First-principles data

| crystal | symmetry | method | remark | result |
|---|---|---|---|---|
| Mg5CdS2Se4 | P1 | HSE06 | - | calculated band gap 3.43 eV |
| Hf5Au3 | P4/mmm, no. 123 | PBEsol | without LO-TO splitting | top optical phonon 161 cm-1 |